r²SCAN gives an O atom (bonded to 1 In and 3 Zn; 3.35 Å from the defect) at an O vacancy holding two H (charge +2; as one H on metal and a hydroxyl; the missing O was bonded to 2 In and 1 Zn; nearest metals In at 2.1 Å, In at 2.1 Å, Zn at 2.6 Å, Zn at 3.6 Å and Zn at 3.6 Å) in amorphous InGaZnO4 of low density (5.53 g/cm³) (remark: such values missed their lab check; a learned potential made the glass; the sign means little, as η is near 1) a NQCC C_Q for ¹⁷O of 2.77 MHz and an asymmetry parameter η of the electric field gradient tensor of 0.98.
LAK on r2SCAN geometries gives an O atom (bonded to 1 In and 3 Zn; 3.32 Å from the defect) at an O vacancy holding one H (charge +1; as H on metal; the missing O was bonded to 2 In, 1 Ga and 1 Zn; nearest metals Ga at 1.7 Å, In at 2.1 Å, In at 2.6 Å, Zn at 2.6 Å and Ga at 3.7 Å) in amorphous In-Ga-Zn oxide (In:Ga:Zn = 1:3:2) (remark: such values missed their lab check; a learned potential made the glass) a NQCC C_Q for ¹⁷O of -2.59 MHz.
r²SCAN gives an O atom (bonded to 2 Ga and 1 Zn; 2.55 Å from the defect) at interstitial H (charge +1; as a hydroxyl; nearest metals In at 2.7 Å, Ga at 2.7 Å, In at 2.8 Å, In at 2.8 Å and Ga at 3.2 Å) in amorphous In-Ga-Zn oxide (In:Ga:Zn = 4:2:3) (remark: such values missed their lab check; a learned potential made the glass) a NQCC C_Q for ¹⁷O of 3.61 MHz and an asymmetry parameter η of the electric field gradient tensor of 0.87.
HSE06 on r2SCAN geometries gives an O atom (bonded to 1 Ga and 2 Zn; 3.25 Å from the defect) at an O vacancy (charge +2; the missing O was bonded to 1 In, 1 Ga and 2 Zn; nearest metals Zn at 1.8 Å, In at 2.3 Å, Zn at 2.5 Å, Zn at 3.0 Å and Ga at 3.1 Å) in amorphous In-Ga-Zn oxide (In:Ga:Zn = 1:1:2) (remark: such values missed their lab check; a learned potential made the glass; includes a lasting rearrangement of the glass) a NQCC C_Q for ¹⁷O of 4.65 MHz.